Within r²SCAN+rVV10, O adsorbed on clean Ru(10-10), coverage 2.2 nm⁻² (surface area of 0.92 nm² per cell) (remark: from a provisional projection; r2SCAN+rVV10's magnetism here may be an artefact) is found to have a mean O-Ru ICOHP for added O bonded to 3 Ru of -3.33 eV and an average O–Ru ICOBI of added O atoms coordinated to 3 Ru of 0.47.